{"formula": "ScAl", "sg": "Pm-3m", "case": "Nb migration by the vacancy mechanism, on Sc's site, paired with a vacancy of Sc", "xc": "RPBE on r²SCAN geometries", "remark": "not checked against measurements", "E_b(solute–vacancy), with E_b > 0 for attraction [eV]": 0.17}